Computed values

When SrPtAgGa2 (P4/nmm, tetragonal) is calculated with DFT (r2SCAN), the electronic density of states near the Fermi level (within about 0.2 eV) is 0.496 states/eV per atom.
When the (100) surface plane of Ag5Cu3 (I4mm, tetragonal) (d_slab = 3.9 Å) is calculated with hybrid DFT (HSE06) (remark: doubtful), the electronic density of states near the Fermi level (within about 0.2 eV) is 0.223 states/eV per atom.
When the (110) surface of TiTe (Pnma) (9.7 Å film) is calculated with DFT-LDA, the electronic density of states near the Fermi level (within about 0.2 eV) is 1.112 states/eV per atom.
When the (10-11) surface plane of ZrCr6Ge6 (P6/mmm, hexagonal) (d_slab = 7.6 Å) is calculated with DFT (PBEsol) (remark: doubtful), the electronic density of states near the Fermi level (within about 0.2 eV) is 0.809 states/eV per atom, the spin polarization near EF is 0.80 % and the highest spin magnetic moment among all atomic sites is 0.904 μB.
We ran DFT (PBEsol) on TaVB3 (Cmcm) and found that its electronic density of states near the Fermi level (within about 0.2 eV) is 0.329 states/eV per atom, its G_VRH is 238.1 GPa, its Young's modulus (Voigt–Reuss–Hill average) is 566.8 GPa, its VRH Poisson's ratio is 0.190, its isotropic aggregate VP is 7.992 km/s and its shear sound speed (polycrystalline) is 4.942 km/s.
We ran DFT (r2SCAN) on the (100) surface plane of Zr4RhGe (I422, tetragonal) (d_slab = 9.8 Å) and found that its electronic density of states near the Fermi level (within about 0.2 eV) is 1.082 states/eV per atom.
When the (11-20) surface plane of Hf2CSn (R3m, rhombohedral) (d_slab = 6.6 Å) is calculated with DFT (r2SCAN), the electronic density of states near the Fermi level (within about 0.2 eV) is 0.679 states/eV per atom.
We ran PBEsol+SOC on a (0001) film of Pt2Cu (about 13 Å thick, with Pd for the outermost Pt) and found that its electronic density of states near the Fermi level (within about 0.2 eV) is 0.919 states/eV per atom.
When the (001) surface plane of Pt3Cu4 (I4/mmm, tetragonal) (d_slab = 12.1 Å) is calculated with optB88-vdW, the electronic density of states near the Fermi level (within about 0.2 eV) is 0.653 states/eV per atom.
When the (010) surface of Ba2Sr2Ca3 (P-1) (17.0 Å film) is calculated with DFT (r2SCAN), the electronic density of states near the Fermi level (within about 0.2 eV) is 1.395 states/eV per atom.
We ran DFT (r2SCAN) on the (100) surface of AuCu5 (Cmmm) (7.3 Å film) (remark: doubtful: the k-mesh, or the interpolation on it, may be too coarse) and found that its electronic density of states near the Fermi level (within about 0.2 eV) is 0.409 states/eV per atom.
We ran MS0 on ScZr2Ni2 (P4/mbm) and found that its electronic density of states near the Fermi level (within about 0.2 eV) is 0.955 states/eV per atom.
We ran DFT (r2SCAN) on a (10-10)-oriented film of Zr3RhCo2Ga3 (slab thickness of about 12 Å, indexed in the ordered cell, Co atoms nearest the surface replaced with Ni) and found that its electronic density of states near the Fermi level (within about 0.2 eV) is 0.702 states/eV per atom.
When the (010) surface plane of Zr2CoGe2 (C2/m, monoclinic) (d_slab = 5.9 Å) is calculated with r2SCAN+rVV10, the electronic density of states near the Fermi level (within about 0.2 eV) is 0.969 states/eV per atom.
When the (100) surface plane of Ta2CoSi2 (C2/m, monoclinic) (d_slab = 4.2 Å) is calculated with hybrid DFT (HSE06), the electronic density of states near the Fermi level (within about 0.2 eV) is 0.593 states/eV per atom.
We ran WC on PtPd2Te3Se3 (P3m1, trigonal) and found that its electronic density of states near the Fermi level (within about 0.2 eV) is 0.456 states/eV per atom.